At the SevenNet-0 (machine-learned potential) level, gold replacing platinum (12-fold site) in Sn2Pt5 [P4/mmm, no. 123] (1 in 20) shows an energy of substitution of 0.4 eV.
According to GGA-PBEsol, magnesium replacing zinc (site 2 of 3) in Al3Zn4La2Si [C222, no. 21] (1 in 12) has an energy of substitution of 0.6 eV.
At the GGA-PBEsol level, hafnium replacing scandium in Rh5TiSc2B2 [P4/mbm, no. 127] (1 in 8) shows an energy of substitution of 0.3 eV.
At the r²SCAN+rVV10 level, nickel replacing aluminum in Al6Ge5 [R-3c, no. 167] (1 in 24) shows an energy of substitution of 0.9 eV.
According to GAM, selenium replacing sulfur (2-fold site) in CuPS3 [P4_2/mnm, no. 136] (1 in 24) (remark: doubtful: it includes the strain energy of another functional's geometry) has an energy of substitution of 0.3 eV.
At the HSE level, sodium replacing aluminum in Al2Ru [Fddd, no. 70] (1 in 32) (remark: doubtful: it includes the strain energy of another functional's geometry) shows an energy of substitution of 4.4 eV.
According to r²SCAN, tin replacing gallium in GaCsS3 [P2_1/c, no. 14] (1 in 8) has an energy of substitution of 2.1 eV.
According to AM05, vanadium replacing niobium (next to 2 Cu and 12 Nb) in Cu2Nb3 [I4/mmm, no. 139] (1 in 15) (remark: doubtful: it includes the strain energy of another functional's geometry) has an energy of substitution of 0.0 eV.
According to r²SCAN+rVV10, aluminum replacing iron in FeMn [P-6m2, no. 187] (1 in 18) has an energy of substitution of -0.6 eV.
According to HSE, phosphorus replacing arsenic in a sheet of Ni5AsTe2 (1 in 4) (remark: doubtful: it includes the strain energy of another functional's geometry) has an energy of substitution of -0.9 eV.
At the HSE level, Co substituting for Nb in Nb2O5 [P-1] (1 in 8) (remark: doubtful: it includes the strain energy of another functional's geometry) shows an energy of substitution of 9.4 eV.
At the AM05 level, niobium replacing titanium in PdTiSi [Pnma, no. 62] (1 in 8) (remark: doubtful: it includes the strain energy of another functional's geometry) shows an energy of substitution of 0.4 eV.
According to LAK, Mn substituting for Si in Ta2Si [I4/mcm] (1 in 8) (remark: doubtful: it includes the strain energy of another functional's geometry) has an energy of substitution of 1.9 eV.
At the HSE level, phosphorus replacing carbon (site 6 of 6) in GeSiC3 [Cm, no. 8] (1 in 18) shows an energy of substitution of -0.6 eV.
At the GGA-PBEsol level, chlorine replacing oxygen in PdTi2ZrO [I4/mcm, no. 140] (1 in 6) shows an energy of substitution of 5.4 eV.
According to r²SCAN, antimony replacing tellurium in Cu2BeSiTe4 [I-42m, no. 121] (1 in 16) (remark: doubtful) has an energy of substitution of 0.7 eV.
At the optB86b-vdW level, arsenic replacing silicon (10-fold site) in MoSi2 [Pnma, no. 62] (1 in 16) (remark: doubtful: it includes the strain energy of another functional's geometry) shows an energy of substitution of 0.6 eV.
At the optB86b-vdW level, Al substituting for Si (next to 5 Ni and 4 Pt) in PtNi3Si2 [P4mm] (1 in 8) (remark: doubtful: it includes the strain energy of another functional's geometry) shows an energy of substitution of -0.2 eV.
According to SevenNet-l3i5 (machine-learned potential), cobalt replacing ruthenium in Ir6RuCr [P4/mmm, no. 123] (1 in 4) has an energy of substitution of 0.1 eV.
At the PET-OMat-S (machine-learned potential) level, erbium replacing tin in rhombohedral SnCdO3 (1 in 8) shows an energy of substitution of -3.3 eV.
At the HSE level, Hf substituting for Zr (11-fold site) in Zr2Sn [P63/mmc] (1 in 24) shows an energy of substitution of 0.3 eV.
At the PET-OMat-S (machine-learned potential) level, aluminum replacing boron in Ni6Sc2B [Fm-3m, no. 225] (1 in 4) shows an energy of substitution of 1.3 eV.
At the r²SCAN+SOC level, lead replacing tin in SnGaRu2Sc4 [R-3m, no. 166] (1 in 4) shows an energy of substitution of 0.6 eV.
At the r²SCAN+rVV10 level, In substituting for Cr in L12 CrPt3 [Pm-3m] (1 in 8) shows an energy of substitution of -0.3 eV.